r²SCAN predicts that orthorhombic Zn11Hf3 [#71] has a shear modulus of 57 GPa and a Young's modulus of 147 GPa. r2SCAN+rVV10 gives Ag2ZrF7 [C2/c] a shear modulus of 21 GPa and a Young's modulus of 57 GPa. r²SCAN gives tetragonal Zn5TeSe4 [#119] a shear modulus of 29 GPa and a Young's modulus of 75 GPa. r²SCAN predicts that L12 Al3Ti has a shear modulus of 79 GPa and a Young's modulus of 194 GPa. Experiment gives Al3Ti (tI8, I4/mmm) a shear modulus of 93 GPa (polycrystal, average of single-crystal constants). Experiment gives Al3Ti (I4/mmm) a Young's modulus of 220 GPa (nanoindentation).